First-principles data

| Crystal | Symmetry | Method | Result |
|---|---|---|---|
| CsGe$_{2}$VBr$_{8}$ | No. 147 | r²SCAN+U+rVV10 | calculated least direct gap 1.19 eV |
| Rb$_{2}$BaSrBr$_{6}$ | No. 14 | r²SCAN+rVV10 | calculated least direct gap 5.16 eV |
| NiMn$_{3}$Sn$_{2}$(PO$_{4}$)$_{6}$ | No. 1 | HSE06 | calculated least direct gap 1.54 eV; calculated band gap with spin-orbit coupling 1.52 eV |
| Ca$_{2}$NiIrO$_{6}$ | No. 12 | HSE06 | calculated least direct gap 1.73 eV |
| MnCl$_{2}$ | No. 164 | HSE06 | calculated least direct gap 4.77 eV |
| Cs$_{2}$NaAs | No. 194 | HSE06 | calculated least direct gap 1.00 eV; calculated band gap with spin-orbit coupling 0.94 eV |
| NaLiSeO$_{4}$ | No. 82 | r2SCAN | calculated least direct gap 5.13 eV |
| RePCl9 | P-1 | HSE06 | calculated least direct gap 2.78 eV |
| Sc$_{2}$S$_{2}$BrCl | No. 25 | HSE06 | calculated least direct gap 3.10 eV; calculated band gap with spin-orbit coupling 3.03 eV |
| CaMn(SO$_{4}$)$_{2}$ | No. 12 | HSE06 | calculated least direct gap 6.21 eV |
| Sr2GeN2 | P42/mbc | HSE06 | calculated least direct gap 0.33 eV; calculated band gap with spin-orbit coupling 0.32 eV; calculated least direct gap with spin-orbit coupling 0.32 eV |
| ordered In$_{0.75}$Al$_{0.25}$N | No. 8 | HSE06 | calculated least direct gap 1.41 eV; calculated band gap with spin-orbit coupling 1.42 eV |